DFT results

1. Na₂LaO₆I in R3̄, no. 148, substitutional Cl impurity at the O site, 1 in 18: HSE06 length of lattice vector c 14.75 Å, ΔV_atom/V_atom 5.000 %
2. HfNb₃V₂N₆ in P3m1, no. 156: r2SCAN+D3(BJ)-ATM+SOC electronic density of states near the Fermi level (within about 0.4 eV) 0.304 states/eV per atom
3. Mg3ZnO4 in C2/m, neutral O vacancy (site 3 of 4), 32-atom cell: r²SCAN mean outward NN displacement Δr around the defect 0.021 Å, maximum host-atom displacement Δr_max 0.074 Å
4. SnGeSi₂O₈ in P2, no. 3, neutral vacant Si site (site 2 of 2), 24-atom cell: RS-DDH theoretical energy separation between the highest filled and lowest empty states 2.966 eV, total magnetic moment per cell 4 μB, largest on-site spin moment 0.742 μB
5. hexagonal Ni₃N, substitutional S impurity at the N site, 25% S: AM05 electronic density of states near the Fermi level (within about 0.4 eV) 0.652 states/eV per atom
6. Cu₃AuAg₆ in C2, no. 5: r²SCAN (remark: doubtful: the cell and its end members may not have kept one structure) Au₂Ag₃–Cu₂Ag₃ mixing energy (Immm endmembers as reference) 6.903 meV atom⁻¹
7. MnFe₁₁Pt₄Pd₂Ni₂ in I4mm, no. 107: PET-OMat-S (machine-learned potential) transverse wave speed c_T in a polycrystalline solid 2.410 km s⁻¹, Θ_D (elastic) 341.0 K
8. W in Pm3̄n, no. 223, Lu substitutional (12-fold site), 1 in 32: WC electronic density of states near the Fermi level (within about 0.4 eV) 0.543 states/eV per atom
9. Bi₂OS₂ in C2/m, no. 12, atomically thin sheet, 2 layers: TASK electron affinity 2.77 eV
10. Mn₂Rh₃Ge in P3̄m1, no. 164: MACE-MPA-0 (machine-learned potential) elastic stiffness constant C44 60.30 GPa, isotropic Poisson ratio (VRH) 0.356, longitudinal sound velocity v_l (polycrystalline) 5.528 km s⁻¹, transverse wave speed c_T in a polycrystalline solid 2.612 km s⁻¹, Θ_D (elastic) 362.3 K
11. HfNb₃O₆ in R3̄, no. 148, substitutional Se impurity at the O site (3-fold site), 1 in 24: HSE06 cell length a 8.200 Å, length of lattice vector c 14.61 Å, mean dopant-site bond length (CN = 3) 2.538 Å, ΔV_atom/V_atom 2.497 %
12. AcBr₂I in Cmcm, no. 63, (010) facet, 12.2 Å film: PBEsol valence band maximum below the vacuum level 6.39 eV